Computed values

Crystal & Case & Theory & Remark & Smallest bond length d(C–H) [Å] & Largest bond length d(C–H) [Å] & Bond distance R(C–N) [Å] & Internuclear distance of the carbon-carbon bond [Å] & Height above the topmost non-hydrogen atom of the adsorbate-free surface [Å] \\
\hline
TMS-functionalized α-cristobalite SiO2(101) with 2.4 O-TMS and 2.4 OH per nm² & C atom (in a molecule with no bond to the surface; bonded to 2 H, N and C; one of 4 alike) of intact adsorbed Hf(NEtMe)4, coverage 0.61 per nm² & r2SCAN+rVV10 & one of several forms of this termination & 1.09 & 1.10 & 1.45 & 1.53 & 4.3 \\